{"compound": "amorphous InGaZnO4 cooled from the melt at 270 K/ps", "system": "Ga atom (bonded to 4 O; 3.15 Å from the defect) at an O vacancy holding one H (charge +1; as H on metal; the missing O was bonded to 1 In, 1 Ga and 1 Zn; nearest metals Ga at 1.8 Å, Zn at 1.9 Å, In at 2.2 Å, Zn at 3.2 Å and Ga at 3.2 Å)", "method": "DFT-r2SCAN", "remark": "such values missed their lab check; a learned potential made the glass; the sign means little, as η is near 1", "⁷¹Ga QCC (C_Q) [MHz]": -18.0, "EFG asymmetry parameter η": 0.95}